First-principles data

Zr2V3Al (R-3m), neutral Al vacancy, 24-atom cell
functional: PBEsol+SOC
density of states within about 0.4 eV of the Fermi level: 1.618 states/eV per atom

palladium fluoride (PdF5) (C2/c), neutral missing palladium atom, 36-atom cell
functional: HSE06+D3(BJ)
density of states within about 0.4 eV of the Fermi level: 0.355 states/eV per atom

Fe-Co-Pt-Ni compound Fe4Co2Pt5Ni5 (Amm2)
functional: vdW-DF2
density of states within about 0.4 eV of the Fermi level: 0.956 states/eV per atom
spin polarisation near the Fermi level: -50.10 %
largest spin moment on one atom: 2.860 μB

Mn-Cu-Au-Ga compound Mn6Cu5AuGa6 (P-62m), far pair
functional: HSE06
density of states within about 0.4 eV of the Fermi level: 0.326 states/eV per atom
spin polarisation near the Fermi level: -51.78 %
net spin moment of the cell: 45.88 μB
largest spin moment on one atom: 4.026 μB